We ran DFT-r2SCAN on AuZn13 (C2/m) and found that its average net Bader charge per Au atom is -1.03 e and its average net Bader charge per Zn atom is 0.08 e.